gas-phase dissociative ionization e⁻ + V(NtBu)F3 → V(NtBu)F2 + F⁺ + 2 e⁻ by PBE0-D3(BJ)//ωB97X-D3(BJ) (remark: not checked against measurements; the double hybrid and the other functionals disagree) -> thermochemical threshold energy at 0 K 22.36 eV
gas-phase dissociative electron attachment e⁻ + SeH(NHtBu) → SeH + NHtBu⁻ by ωB97M-V//ωB97X-D3(BJ) (remark: not checked against measurements) -> thermochemical threshold energy at 0 K 1.47 eV
gas-phase ion-pair formation e⁻ + Ge(hmds)(OH) → Ge(OH)⁺ + hmds⁻ + e⁻, hmds: bis(trimethylsilyl)amido by ωB97M-V//ωB97X-D3(BJ) (remark: not checked against measurements) -> thermochemical threshold energy at 0 K 8.08 eV
gas-phase dissociative ionization e⁻ + Nb(O)HEt2 → Nb(O)HEt⁺ + C2H5 + 2 e⁻ by r2SCAN-D4//ωB97X-D3(BJ) (remark: not checked against measurements) -> thermochemical threshold energy at 0 K 9.74 eV
the gas-phase dissociative ionization e⁻ + Zr(OMe)4(SMe2) → Zr(OMe)4⁺ + Me2S + 2 e⁻ by ωB97M-V//ωB97X-D3(BJ) (remark: not checked against measurements) -> thermochemical threshold energy at 0 K 9.38 eV
gas-phase dissociative ionization e⁻ + As(NHMe)3 → As(NHMe)2 + NHMe⁺ (rearranged) + 2 e⁻ by r2SCAN-D4//ωB97X-D3(BJ) (remark: not checked against measurements) -> thermochemical threshold energy at 0 K 8.70 eV
ionizing collision of an electron with a free GeCl3(NCO) molecule producing GeCl2(NCO) + Cl⁺ + 2e by CCSD(T)//ωB97X-D3(BJ) (remark: not checked against measurements) -> thermochemical threshold energy at 0 K 16.82 eV
gas-phase ion-pair formation e⁻ + MnCp(CO)(NH3) → MnCp(NH3)⁻ (as loosely held pieces) + CO⁺ + e⁻ by r2SCAN-D4//ωB97X-D3(BJ) (remark: not checked against measurements; a ground state's spin is unsure) -> thermochemical threshold energy at 0 K 15.21 eV